We ran DFT-PBEsol on ordered Hf0.5Zr0.5Si in P4/mmm and found that its volume is 18.8 Å³/atom.
We ran DFT-r2SCAN on AlInZn3Se6 in R3 (+1.5% equibiaxial strain in (0001)) and found that its volume is 25.4 Å³/atom.
We ran MACE-MPA-0 (machine-learned potential) on TlRhFeHf in F-43m and found that its volume is 16.6 Å³/atom.
We ran DFT-r2SCAN on Cu2ThSb2 in P-3m1 (+1.5% equibiaxial strain in (0001)) and found that its volume is 24.1 Å³/atom.
When Ge3N in Cmmm is calculated with rev-vdW-DF2, the volume is 36.0 Å³/atom.
We ran PET-MAD-S 1.6+D3(BJ) (machine-learned potential) on In4Ga2Se5S in P3m1 (-2.4% uniaxial strain along [1-100]) and found that its volume is 26.8 Å³/atom.
When Ba2PtNiS6 in Fm-3m is calculated with PET-MAD-S 1.6 (machine-learned potential), the volume is 21.3 Å³/atom.
We ran DFT-r2SCAN on PtRbO6I in P312 and found that its volume is 16.6 Å³/atom.